Compound; Case; Theory; Remark; Ga-Si distance at the transition state (a bond that the reaction forms) [Å]; C-Si distance at the transition state (a bond that the reaction forms) [Å]; Ga-C distance at the transition state (a bond that the reaction breaks) [Å]; Lower bound on the transition state's imaginary frequency [cm-1]
H-terminated Si(110) except at the reaction site; reaction Ga(CH3)3(g) → Ga(CH3)2* + CH3* (dissociative adsorption) at two bonded surface atoms (bare Si and bare Si), A = 1.25 nm² per surface cell; r2SCAN+rVV10; the saddle may be that of another motion; 2.66; 3.01; 2.02; 36